Calculated properties

rhombohedral yttrium oxide fluoride (R-3m, #166), Er replacing Y | r2SCAN (remark: this charge state isn't settled; may be far off, from a poor partition) | Bader charge of the Er atom in charge state +2: 2.28 e